Calculated properties

Rb3MoF6 (P21/c) / r2SCAN+U / avg. Bader vol. (Rb) 26.4 Å³ / avg. Bader vol. (Mo) 12.9 Å³ / avg. Bader vol. (F) 17.2 Å³
Y3InS6 (Pnnm) / DFT-r2SCAN / elastic constant C44 41.3 GPa / elastic constant C55 40.1 GPa / elastic constant C66 39.0 GPa
WAlGe (F222) / DFT-r2SCAN / real part of the dielectric constant at a wavelength of 633 nm 17 / optical dielectric constant (imaginary part, 633 nm) 24
rhombohedral copper cobalt selenide (Cu3Co3Se8) (R-3m) / DFT-r2SCAN / 450 nm reflectance 42 % / 550 nm reflectance 49 % / 633 nm reflectance 47 % / 650 nm reflectance 46 %